DFT results

Q: What does transition-state theory on ωB97M-V//PBE0-D3(BJ) give for the gas-phase reaction Si(OiPr)4 + H2O → Si(OH)(OiPr)3 + iPrOH (remark: not checked against measurements; the barrier from the reactants' complex may be much higher)?
A: The base-10 logarithm of the per-molecule reaction rate in s⁻¹ at 200 °C and p(co-reactant) = 100 Pa is -8.5, the base-10 logarithm of the per-molecule reaction rate in s⁻¹ at 300 °C and p(co-reactant) = 100 Pa is -6.7 and the base-10 logarithm of the per-molecule reaction rate in s⁻¹ at 400 °C and p(co-reactant) = 100 Pa is -5.5.

Task: estimate the transition-state theory on ωB97M-V//PBE0-D3(BJ) result for the gas-phase reaction Sn(OtBu)4 + H2O → Sn(OH)(OtBu)3 + tBuOH (remark: not checked against measurements; the saddle lies below the separated products; the barrier from the reactants' complex may be much higher).
Answer: base-10 logarithm of the per-molecule reaction rate in s⁻¹ at 200 °C and p(co-reactant) = 100 Pa 0.8, base-10 logarithm of the per-molecule reaction rate in s⁻¹ at 300 °C and p(co-reactant) = 100 Pa 1.1 and base-10 logarithm of the per-molecule reaction rate in s⁻¹ at 400 °C and p(co-reactant) = 100 Pa 1.3

Q: What does transition-state theory on ωB97M(2)//PBE0-D3(BJ) give for the gas-phase reaction Ge(NEt2)4 + H2S → Ge(NEt2)3(SH) + HNEt2 (remark: not checked against measurements; a lower saddle may have been missed; the barrier from the reactants' complex may be much higher)?
A: The base-10 logarithm of the per-molecule reaction rate in s⁻¹ at 200 °C and p(co-reactant) = 100 Pa is -10.8, the base-10 logarithm of the per-molecule reaction rate in s⁻¹ at 300 °C and p(co-reactant) = 100 Pa is -8.7 and the base-10 logarithm of the per-molecule reaction rate in s⁻¹ at 400 °C and p(co-reactant) = 100 Pa is -7.2.

Task: estimate the transition-state theory on ωB97M-V//PBE0-D3(BJ) result for the gas-phase reaction Se(OiPr)2 + H2O → Se(OH)(OiPr) + iPrOH (remark: not checked against measurements; the barrier from the reactants' complex may be much higher).
Answer: base-10 logarithm of the per-molecule reaction rate in s⁻¹ at 200 °C and p(co-reactant) = 100 Pa -11.1, base-10 logarithm of the per-molecule reaction rate in s⁻¹ at 300 °C and p(co-reactant) = 100 Pa -8.8 and base-10 logarithm of the per-molecule reaction rate in s⁻¹ at 400 °C and p(co-reactant) = 100 Pa -7.1

Task: estimate the transition-state theory on ωB97M(2)//PBE0-D3(BJ) result for the gas-phase reaction SiMe3Cl + HF → SiMe2FCl + CH4 (remark: not checked against measurements; the barrier from the reactants' complex may be much higher).
Answer: base-10 logarithm of the per-molecule reaction rate in s⁻¹ at 200 °C and p(co-reactant) = 100 Pa -13.0, base-10 logarithm of the per-molecule reaction rate in s⁻¹ at 300 °C and p(co-reactant) = 100 Pa -10.3 and base-10 logarithm of the per-molecule reaction rate in s⁻¹ at 400 °C and p(co-reactant) = 100 Pa -8.4

Q: What does transition-state theory on PBE0-D3(BJ) give for the gas-phase reaction Ti(OEt)4 + HF → TiF(OEt)3 + EtOH (remark: not checked against measurements; the reactants first form a complex; the barrier from the reactants' complex may be much higher)?
A: The base-10 logarithm of the per-molecule reaction rate in s⁻¹ at 200 °C and p(co-reactant) = 100 Pa is 4.8, the base-10 logarithm of the per-molecule reaction rate in s⁻¹ at 300 °C and p(co-reactant) = 100 Pa is 4.4 and the base-10 logarithm of the per-molecule reaction rate in s⁻¹ at 400 °C and p(co-reactant) = 100 Pa is 4.0.

Q: What does transition-state theory on ωB97M(2)//PBE0-D3(BJ) give for the gas-phase reaction Zr(OtBu)4 + NH3 → Zr(NH2)(OtBu)3 + tBuOH (remark: not checked against measurements; the saddle lies below the separated products; the barrier from the reactants' complex may be much higher)?
A: The base-10 logarithm of the per-molecule reaction rate in s⁻¹ at 200 °C and p(co-reactant) = 100 Pa is -4.9, the base-10 logarithm of the per-molecule reaction rate in s⁻¹ at 300 °C and p(co-reactant) = 100 Pa is -4.1 and the base-10 logarithm of the per-molecule reaction rate in s⁻¹ at 400 °C and p(co-reactant) = 100 Pa is -3.5.

Q: What does transition-state theory on PBE0-D3(BJ) give for the gas-phase reaction WCl5 + NH3 → WCl4(NH2) + HCl (remark: not checked against measurements; spin-orbit coupling is treated only roughly; the barrier from the reactants' complex may be much higher)?
A: The base-10 logarithm of the per-molecule reaction rate in s⁻¹ at 200 °C and p(co-reactant) = 100 Pa is 1.0, the base-10 logarithm of the per-molecule reaction rate in s⁻¹ at 300 °C and p(co-reactant) = 100 Pa is 1.3 and the base-10 logarithm of the per-molecule reaction rate in s⁻¹ at 400 °C and p(co-reactant) = 100 Pa is 1.5.

Q: What does transition-state theory on CCSD(T)//PBE0-D3(BJ) give for the gas-phase reaction SbEt3 + NH3 → SbEt2(NH2) + C2H6 (remark: not checked against measurements; the barrier from the reactants' complex may be much higher)?
A: The base-10 logarithm of the per-molecule reaction rate in s⁻¹ at 200 °C and p(co-reactant) = 100 Pa is -20.4, the base-10 logarithm of the per-molecule reaction rate in s⁻¹ at 300 °C and p(co-reactant) = 100 Pa is -16.3 and the base-10 logarithm of the per-molecule reaction rate in s⁻¹ at 400 °C and p(co-reactant) = 100 Pa is -13.5.

Q: What does transition-state theory on ωB97M-V//PBE0-D3(BJ) give for the gas-phase reaction IrCl(CO)2 + H2 → IrH(CO)2 + HCl (remark: not checked against measurements; the saddle lies below the separated products; oxidative addition wasn't searched)?
A: The base-10 logarithm of the per-molecule reaction rate in s⁻¹ at 200 °C and p(co-reactant) = 100 Pa is -2.5, the base-10 logarithm of the per-molecule reaction rate in s⁻¹ at 300 °C and p(co-reactant) = 100 Pa is -0.6 and the base-10 logarithm of the per-molecule reaction rate in s⁻¹ at 400 °C and p(co-reactant) = 100 Pa is 0.7.

Task: estimate the transition-state theory on ωB97M(2)//PBE0-D3(BJ) result for the gas-phase reaction MoCl4(thf)2 + H2 → MoHCl3(thf)2 + HCl (thf: tetrahydrofuran) (remark: not checked against measurements; oxidative addition wasn't searched).
Answer: base-10 logarithm of the per-molecule reaction rate in s⁻¹ at 200 °C and p(co-reactant) = 100 Pa -11.1, base-10 logarithm of the per-molecule reaction rate in s⁻¹ at 300 °C and p(co-reactant) = 100 Pa -8.4 and base-10 logarithm of the per-molecule reaction rate in s⁻¹ at 400 °C and p(co-reactant) = 100 Pa -6.6

Q: What does transition-state theory on ωB97M-V give for the gas-phase reaction RhF3 + SiH4 → RhHF2 + SiH3F (remark: not checked against measurements; the reactants first form a complex; oxidative addition wasn't searched; at the collision or kT/h limit)?
A: The base-10 logarithm of the per-molecule reaction rate in s⁻¹ at 400 °C and p(co-reactant) = 100 Pa is 6.8.

Task: estimate the transition-state theory on r2SCAN-D4//PBE0-D3(BJ) result for the gas-phase reaction Si(OMe)4 + H2O → Si(OH)(OMe)3 + MeOH (remark: not checked against measurements; the barrier from the reactants' complex may be much higher).
Answer: base-10 logarithm of the per-molecule reaction rate in s⁻¹ at 200 °C and p(co-reactant) = 100 Pa -7.2, base-10 logarithm of the per-molecule reaction rate in s⁻¹ at 300 °C and p(co-reactant) = 100 Pa -5.5 and base-10 logarithm of the per-molecule reaction rate in s⁻¹ at 400 °C and p(co-reactant) = 100 Pa -4.4

Q: What does transition-state theory on ωB97M-V//PBE0-D3(BJ) give for the gas-phase reaction Y(OtBu)3 + NH3 → Y(NH2)(OtBu)2 + tBuOH (remark: not checked against measurements; the saddle lies below the separated products; the reactants first form a complex; the barrier from the reactants' complex may be much higher)?
A: The base-10 logarithm of the per-molecule reaction rate in s⁻¹ at 200 °C and p(co-reactant) = 100 Pa is -0.7, the base-10 logarithm of the per-molecule reaction rate in s⁻¹ at 300 °C and p(co-reactant) = 100 Pa is 0.9 and the base-10 logarithm of the per-molecule reaction rate in s⁻¹ at 400 °C and p(co-reactant) = 100 Pa is 2.1.

Task: estimate the transition-state theory on CCSD(T)//PBE0-D3(BJ) result for the gas-phase reaction Ir(MeCp)(C2H4)2 + NH3 → Ir(NH2)(C2H4)2 + MeCpH (remark: not checked against measurements; the saddle lies below the separated products; the barrier from the reactants' complex may be much higher).
Answer: base-10 logarithm of the per-molecule reaction rate in s⁻¹ at 200 °C and p(co-reactant) = 100 Pa -16.2, base-10 logarithm of the per-molecule reaction rate in s⁻¹ at 300 °C and p(co-reactant) = 100 Pa -13.1 and base-10 logarithm of the per-molecule reaction rate in s⁻¹ at 400 °C and p(co-reactant) = 100 Pa -10.9

Q: What does transition-state theory on ωB97M(2)//PBE0-D3(BJ) give for the gas-phase reaction Ge2H6 + NH3 → GeH3(NH2) + GeH4 (remark: not checked against measurements; the barrier from the reactants' complex may be much higher)?
A: The base-10 logarithm of the per-molecule reaction rate in s⁻¹ at 200 °C and p(co-reactant) = 100 Pa is -17.1, the base-10 logarithm of the per-molecule reaction rate in s⁻¹ at 300 °C and p(co-reactant) = 100 Pa is -13.5 and the base-10 logarithm of the per-molecule reaction rate in s⁻¹ at 400 °C and p(co-reactant) = 100 Pa is -10.9.

Task: estimate the transition-state theory on PBE0-D3(BJ) result for the gas-phase reaction Hf(OiPr)4 + HF → HfF(OiPr)3 + iPrOH (remark: not checked against measurements; the reactants first form a complex; the barrier from the reactants' complex may be much higher).
Answer: base-10 logarithm of the per-molecule reaction rate in s⁻¹ at 200 °C and p(co-reactant) = 100 Pa 6.0, base-10 logarithm of the per-molecule reaction rate in s⁻¹ at 300 °C and p(co-reactant) = 100 Pa 5.2 and base-10 logarithm of the per-molecule reaction rate in s⁻¹ at 400 °C and p(co-reactant) = 100 Pa 4.6

Q: What does transition-state theory on CCSD(T)//PBE0-D3(BJ) give for the gas-phase reaction ZrCp2Cl2 + HF → ZrCpFCl2 + CpH (remark: not checked against measurements; the barrier from the reactants' complex may be much higher)?
A: The base-10 logarithm of the per-molecule reaction rate in s⁻¹ at 200 °C and p(co-reactant) = 100 Pa is -9.0, the base-10 logarithm of the per-molecule reaction rate in s⁻¹ at 300 °C and p(co-reactant) = 100 Pa is -7.0 and the base-10 logarithm of the per-molecule reaction rate in s⁻¹ at 400 °C and p(co-reactant) = 100 Pa is -5.6.

Task: estimate the transition-state theory on PBE0-D3(BJ) result for the gas-phase reaction SnF4 + H2O → SnF3(OH) + HF (remark: not checked against measurements; the saddle lies below the separated products; the reactants first form a complex; the barrier from the reactants' complex may be much higher).
Answer: base-10 logarithm of the per-molecule reaction rate in s⁻¹ at 200 °C and p(co-reactant) = 100 Pa 3.7, base-10 logarithm of the per-molecule reaction rate in s⁻¹ at 300 °C and p(co-reactant) = 100 Pa 3.6 and base-10 logarithm of the per-molecule reaction rate in s⁻¹ at 400 °C and p(co-reactant) = 100 Pa 3.6

Task: estimate the transition-state theory on ωB97M(2)//PBE0-D3(BJ) result for the gas-phase reaction Sn(NMe2)4 + H2O → Sn(NMe2)3(OH) + HNMe2 (remark: not checked against measurements; the reactants first form a complex; the barrier from the reactants' complex may be much higher).
Answer: base-10 logarithm of the per-molecule reaction rate in s⁻¹ at 200 °C and p(co-reactant) = 100 Pa 2.5, base-10 logarithm of the per-molecule reaction rate in s⁻¹ at 300 °C and p(co-reactant) = 100 Pa 2.5 and base-10 logarithm of the per-molecule reaction rate in s⁻¹ at 400 °C and p(co-reactant) = 100 Pa 2.6

Task: estimate the transition-state theory on r2SCAN-D4//ωB97M-V result for the gas-phase reaction Cu(hfac)(vtms) + H2 → CuH(vtms) + Hhfac (hfac: hexafluoroacetylacetonato, vtms: vinyltrimethylsilane) (remark: not checked against measurements; the saddle lies below the separated products; oxidative addition wasn't searched).
Answer: base-10 logarithm of the per-molecule reaction rate in s⁻¹ at 200 °C and p(co-reactant) = 100 Pa -9.2, base-10 logarithm of the per-molecule reaction rate in s⁻¹ at 300 °C and p(co-reactant) = 100 Pa -6.2 and base-10 logarithm of the per-molecule reaction rate in s⁻¹ at 400 °C and p(co-reactant) = 100 Pa -4.7

Task: estimate the transition-state theory on r2SCAN-D4//PBE0-D3(BJ) result for the gas-phase reaction Ta(NtBu)(NEtMe)3 + H2O → Ta(NtBu)(NEtMe)2(OH) + HNEtMe (remark: not checked against measurements; the reactants first form a complex; the barrier from the reactants' complex may be much higher).
Answer: base-10 logarithm of the per-molecule reaction rate in s⁻¹ at 200 °C and p(co-reactant) = 100 Pa 3.3, base-10 logarithm of the per-molecule reaction rate in s⁻¹ at 300 °C and p(co-reactant) = 100 Pa 3.0 and base-10 logarithm of the per-molecule reaction rate in s⁻¹ at 400 °C and p(co-reactant) = 100 Pa 2.8

Task: estimate the transition-state theory on r2SCAN-D4//PBE0-D3(BJ) result for the gas-phase reaction Ge(NEtMe)4 + HF → GeF(NEtMe)3 + HNEtMe (remark: not checked against measurements; the reactants first form a complex; the barrier from the reactants' complex may be much higher).
Answer: base-10 logarithm of the per-molecule reaction rate in s⁻¹ at 200 °C and p(co-reactant) = 100 Pa 3.8, base-10 logarithm of the per-molecule reaction rate in s⁻¹ at 300 °C and p(co-reactant) = 100 Pa 3.6 and base-10 logarithm of the per-molecule reaction rate in s⁻¹ at 400 °C and p(co-reactant) = 100 Pa 3.5

Task: estimate the transition-state theory on r2SCAN-D4//PBE0-D3(BJ) result for the gas-phase reaction Fe(Me-amd)3 + H2O → Fe(OH)(Me-amd)2 + HMe-amd (Me-amd: N,N'-dimethylacetamidinato) (remark: not checked against measurements; the saddle lies below the separated products; a ground state's spin is unsure; the barrier from the reactants' complex may be much higher).
Answer: base-10 logarithm of the per-molecule reaction rate in s⁻¹ at 200 °C and p(co-reactant) = 100 Pa 1.0, base-10 logarithm of the per-molecule reaction rate in s⁻¹ at 300 °C and p(co-reactant) = 100 Pa 1.0 and base-10 logarithm of the per-molecule reaction rate in s⁻¹ at 400 °C and p(co-reactant) = 100 Pa 1.0